Computed values

| formula | functional | remark | hole barrier [eV] |
|---|---|---|---|
| crystalline V3MoC4 electrode on amorphous HfO2, interfacial oxygen 2 nm⁻² | r2SCAN with HSE06 band edges | a learned potential made the glass; doubtful | 2.795 |
| Sn electrode on amorphous Al2O3 | r2SCAN with HSE06 band edges | a learned potential made the glass; doubtful | 4.128 |
| amorphous InPrO3 on GaN | r2SCAN with hybrid band edges | a learned potential made the glass; 4f levels left out | 1.013 |
| Mg3Ta electrode on amorphous SiO2 | r2SCAN with HSE06 band edges | a learned potential made the glass; doubtful | 5.951 |